Calculated properties

compound; space group; system; method; remark; result
ordered Hf0.25Ti0.75Si; #6; (001) in-plane biaxial strain of -4.5%, no out-of-plane cell relaxation; DFT (PBE); -; "N(E) within ~0.2 eV of EF 0.285 states/eV per atom; ΔE vs. the undeformed cell 78.41 meV atom⁻¹; avg. in-plane stress (+ = tension) -19.86 GPa"
Lu3InN; Pm-3m; on the lattice of Pr3InN; DFT (LDA); -; N(E) within ~0.2 eV of EF 0.421 states/eV per atom
BaAlSi; #187; under biaxial strain of -0.5% in the (0001) plane; AM05; -; "N(E) within ~0.2 eV of EF 0.573 states/eV per atom; ⟨vF⟩ 4.224 10⁵ m/s; ΔE vs. the undeformed cell 0.626 meV atom⁻¹; avg. in-plane stress (+ = tension) -0.728 GPa"
NaCu4S3; P4/mmm; -; DFT (PBEsol); -; N(E) within ~0.2 eV of EF 0.395 states/eV per atom
NbMoAs2; #187; applied [1-100]–[11-20] shear of +2.4%; DFT (r2SCAN); -; N(E) within ~0.2 eV of EF 0.648 states/eV per atom
NbMoCo4; #216; -; DFT (PBE); -; N(E) within ~0.2 eV of EF 1.794 states/eV per atom
Ga2CO; #160; -; WC; -; N(E) within ~0.2 eV of EF 0.133 states/eV per atom
VNbCN; #156; -; DFT (PBE); -; "N(E) within ~0.2 eV of EF 0.531 states/eV per atom; ⟨vF⟩ 3.524 10⁵ m/s; free-carrier plasma energy averaged over all directions 4.360 eV; ωp (basal plane) 4.360 eV; intraband plasma frequency ωp (E ∥ c) 4.362 eV; directionally averaged resistivity–mean free path product 10.08 10⁻¹⁶ Ω m²"
MgAl2CGe; P3m1; -; DFT (PBE); -; N(E) within ~0.2 eV of EF 0.206 states/eV per atom
NiAs-type MoN; -; +0.5% axial strain in the [0001] direction; DFT (LDA); -; "N(E) within ~0.2 eV of EF 0.796 states/eV per atom; ⟨vF⟩ 3.648 10⁵ m/s"
PdAuSn8; #21; +3% axial strain in the [010] direction; DFT (LDA); -; "N(E) within ~0.2 eV of EF 0.395 states/eV per atom; ΔE vs. the undeformed cell 3.374 meV atom⁻¹; tension-positive uniaxial stress 1.598 GPa"
TiVSi2; #47; applied [100]–[010] shear of +3.6%; DFT (PBE); -; "N(E) within ~0.2 eV of EF 0.720 states/eV per atom; ⟨vF⟩ 3.724 10⁵ m/s; ΔE vs. the undeformed cell 9.456 meV atom⁻¹; shear component of the stress tensor 6.160 GPa"
ThFe2; #227; AFM stacking of FM (001) layers; DFT (r2SCAN); -; "N(E) within ~0.2 eV of EF 1.227 states/eV per atom; maximum atom-resolved spin moment 1.885 μ_B"
Cr4CN3; #221; -; SCAN; not the ground state; "N(E) within ~0.2 eV of EF 0.401 states/eV per atom; spin polarisation in the vicinity of the Fermi level 77.82 %; maximum atom-resolved spin moment 2.779 μ_B"
AuIn4; #68; under biaxial strain of +2% in the (010) plane; DFT (PBEsol); -; "N(E) within ~0.2 eV of EF 0.394 states/eV per atom; avg. in-plane stress (+ = tension) 1.168 GPa"
PtPdSn8; #21; -; DFT (PBE); -; N(E) within ~0.2 eV of EF 0.352 states/eV per atom
ordered Ta0.6Nb0.4C; #166; +1% axial strain in the [11-20] direction; RPBE; -; N(E) within ~0.2 eV of EF 0.330 states/eV per atom
Mn2Ni2N; Cmmm; at 6 GPa; DFT (PBE); -; "N(E) within ~0.2 eV of EF 0.727 states/eV per atom; spin polarisation in the vicinity of the Fermi level -26.96 %; maximum atom-resolved spin moment 2.683 μ_B"
CoNi3Si4; #146; -; DFT (PBEsol); -; N(E) within ~0.2 eV of EF 0.275 states/eV per atom
ordered TiAl0.5Ga0.5O3; #146; (0001) in-plane biaxial strain of +3%, no out-of-plane cell relaxation; DFT (PBEsol); -; "N(E) within ~0.2 eV of EF 0.477 states/eV per atom; spin polarisation in the vicinity of the Fermi level 97.03 %; maximum atom-resolved spin moment 0.873 μ_B; ΔE vs. the undeformed cell 24.17 meV atom⁻¹; avg. in-plane stress (+ = tension) 11.96 GPa"
ThCr2Si2-type LaCo2Si2; -; -; WC; -; N(E) within ~0.2 eV of EF 0.787 states/eV per atom
TiCo; #221; -; DFT (r2SCAN); not the ground state; "N(E) within ~0.2 eV of EF 0.606 states/eV per atom; ⟨vF⟩ 4.177 10⁵ m/s; maximum atom-resolved spin moment 1.366 μ_B"
AuSbTe2; #160; under biaxial strain of -4.5% in the (11-20) plane; PBE+D3; -; N(E) within ~0.2 eV of EF 0.551 states/eV per atom
ordered In0.5Ga0.5Se0.25Te0.75; #25; external pressure of 4.5 GPa; DFT (PBEsol); -; N(E) within ~0.2 eV of EF 0.376 states/eV per atom
ordered W0.5Mo0.5; #65; -; DFT (r2SCAN); -; "N(E) within ~0.2 eV of EF 0.473 states/eV per atom; total energy with respect to the CsCl structure type 0.65 meV atom⁻¹"
Pb3C5; #8; -; DFT (PBEsol); -; N(E) within ~0.2 eV of EF 0.222 states/eV per atom
Ru7Ni3; Amm2; -1.6% biaxial strain in the (100) plane; DFT (PBE); -; "N(E) within ~0.2 eV of EF 1.117 states/eV per atom; ΔE vs. the undeformed cell 12.64 meV atom⁻¹; avg. in-plane stress (+ = tension) -9.863 GPa"
RuNiSi4; #166; external pressure of 3 GPa; DFT (PBE); -; N(E) within ~0.2 eV of EF 0.348 states/eV per atom
cubic V3Si; -; under biaxial strain of +3% in the (001) plane; r2SCAN+rVV10; -; N(E) within ~0.2 eV of EF 1.121 states/eV per atom
TiMo3Ru4; #65; in the unit cell of TiNb3Ru4; r2SCAN+rVV10; -; N(E) within ~0.2 eV of EF 0.667 states/eV per atom
B1 LaS; -; -; DFT (LDA); -; "N(E) within ~0.2 eV of EF 0.537 states/eV per atom; ⟨vF⟩ 7.317 10⁵ m/s; GH 44.35 GPa; E_Hill 115.2 GPa; C11 235.6 GPa; C12 25.70 GPa"
V4CN3; #65; in the unit cell of Nb4CN3; DFT (LDA); -; "N(E) within ~0.2 eV of EF 0.937 states/eV per atom; maximum atom-resolved spin moment 0.001 μ_B"